Computed values

Within WC, tetragonal Zn4CdS4Se (I-4, tetragonal) (remark: doubtful: it includes the strain energy of another functional's geometry) is found to have a Cd5S4Se–Zn5S4Se mixing energy (I-4 endmembers as reference) of 5.379 meV/atom.
triclinic ZnCd4S4Se (P1, triclinic) was studied in PBEsol, where its Cd5S4Se–Zn5S4Se mixing energy (I-4 endmembers as reference) equals 3.650 meV/atom and its hole conductivity effective mass (directional harmonic mean) equals 0.281 m0.